Computed values

Q: What does GGA-PBEsol give for tetragonal GaAl4N2P3 (space group #119)?
A: The elastic constant C44 is 76.21 GPa, the Poisson's ratio ν_H in the Hill approximation is 0.282, the estimated Vickers hardness (empirical correlation) is 8.788 GPa, the polycrystalline longitudinal sound velocity is 7.792 km/s, the speed of sound (shear waves, polycrystal) is 4.292 km/s and the elastic-constant Debye temperature T_D is 568.8 K.

Q: What does PET-OMAD-S (machine-learned potential) give for tetragonal MgTl2SiTe4 (space group #121)?
A: The elastic constant C44 is 10.47 GPa, the Poisson's ratio ν_H in the Hill approximation is 0.285, the polycrystalline longitudinal sound velocity is 2.379 km/s, the speed of sound (shear waves, polycrystal) is 1.305 km/s and the elastic-constant Debye temperature T_D is 139.1 K.

Q: What does rev-vdW-DF2 give for Cs3K2LiBi2 (space group R-3m)?
A: The elastic constant C44 is 3.75 GPa, the Poisson's ratio ν_H in the Hill approximation is 0.260, the polycrystalline longitudinal sound velocity is 2.138 km/s, the speed of sound (shear waves, polycrystal) is 1.217 km/s and the elastic-constant Debye temperature T_D is 113.4 K.

Q: What does EAM (force field) give for TiCo4Ni4 (space group I4/mmm)?
A: The elastic constant C44 is 100.2 GPa, the highest zone-center phonon frequency of the computed cell is 315.3 cm⁻¹, the mixing energy relative to TiNi8 and TiCo8 in the I4/mmm structure is 1.402 meV/atom, the Poisson's ratio ν_H in the Hill approximation is 0.324, the polycrystalline longitudinal sound velocity is 5.542 km/s and the speed of sound (shear waves, polycrystal) is 2.828 km/s.